We ran HSE06 (partly with r2SCAN force constants) + T-matrix and Boltzmann transport on the C_O defect in c-indium(III) oxide (charge +4, C relaxed off the site, like an interstitial beside a vacancy, no free-carrier scattering, 1e20 defects/cm³) (remark: the same calculation in r2SCAN missed its lab check on dopants that give free carriers; the defect's scattering is probably a little low; the change in the bonds probably reaches beyond the atoms calculated; rough, as an atom is too loosely held to be harmonic) and found that its phonon thermal conductivity at room temperature with defect-induced force-constant changes but no mass difference is 8.60 W/(m K).

We ran HSE06 (partly with r2SCAN force constants) + T-matrix and Boltzmann transport on the F_O defect in baddeleyite-type hafnia (threefold O site, charge +1, no free-carrier scattering, 1e20 defects/cm³, averaged over directions) (remark: the same calculation in r2SCAN missed its lab check on dopants that give free carriers; the defect's scattering is probably a little low; the host's anharmonic force constants fit less well than usual) and found that its κ_L (300 K, boundary MFP 20 nm) is 5.18 W/(m K), its κ_L (300 K, boundary MFP 100 nm) is 8.07 W/(m K) and its κ_L (300 K, boundary MFP 1000 nm) is 11.2 W/(m K).

When Hf on Si's site in diamond cubic Si (Fd-3m) (neutral, Hf relaxed off the site, 1e20 defects/cm³) is calculated with PBEsol (partly with r2SCAN force constants) + T-matrix and Boltzmann transport (remark: the same calculation in r2SCAN missed its lab check; from a small supercell, whose images affect the defect strongly), the lattice thermal conductivity at room temperature with defect scattering from the mass difference only is 52.7 W/(m K) and the phonon thermal conductivity at room temperature with defect-induced force-constant changes but no mass difference is 62.4 W/(m K).

We ran PBEsol (partly with r2SCAN force constants) + T-matrix and Boltzmann transport on interstitial O in zinc-blende GaP (F-43m) (charge -2, no free-carrier scattering, 1e20 defects/cm³) (remark: the same calculation in r2SCAN missed its lab check on dopants that give free carriers; the defect's scattering is probably a little low) and found that its lattice thermal conductivity at room temperature with defect scattering from force-constant changes only (defect mass neglected) is 38.9 W/(m K).